Computed values

compound & case & theory & remark & d(Cl–Si) of the new bond in the product [angstrom] \\
\hline
amorphous SiO2 with 4.1 F per nm² & reaction MoCl5 → MoCl4* + Cl*, 1.45 nm² cell & r2SCAN+rVV10 & one patch of a glass that a learned potential made; the slab has a lower form & 2.03 \\